Simulation summary

MoPd4 (R-3m), (10-11) surface, 7.1 Å film; PBEsol; workfunction: 4.92 eV
SrMoF6 (Fm-3m), (110) surface, 9.2 Å film; r2SCAN; electron affinity (EA): 4.74 eV
Co8V5 (R-3m, no. 166); r2SCAN (remark: doubtful); E_form: -0.02 eV per atom
Nb2SrKO6 (Cmmm, no. 65), C on the O site (CO) (site 1 of 2), 1/18 substitution; PBEsol; energy of substitution: 6.58 eV
Al3ZnRu2 (101) surface (P4/mmm, no. 123), 11.7 Å thick film; r2SCAN; workfunction: 3.89 eV
AlIrV6 (Pm-3, no. 200), neutral H in an interstitial position (H_i), 32 atoms per supercell, pure elements as reference; r2SCAN; ΔE_f: -0.10 eV
Ni3TiSi8 (R-3m, no. 166); HSE06; E_form: -0.33 eV per atom
CaZnSn (P63mc), Sb substituting for Sn, 1 in 8; MS1; D(E) averaged from about 0.4 eV below to about 0.4 eV above E_F: 0.243 states/eV per atom
Ti2WC2Si (P63/mmc, no. 194), As on the Si site (AsSi), 1/8 substitution; PBEsol; energy of substitution: -0.14 eV
CoRu2Mn3As3 (010) surface (Amm2, no. 38), 22.0 Å thick film; r2SCAN; specific surface energy: 1.50 J/m^2
Sc5SiSe4 (I4/m, no. 87); LDA; volume: 19.4 A^3/atom
TlLi2AsSe4 (I-42m, no. 121); r2SCAN; electron band mass: 1.80 m_0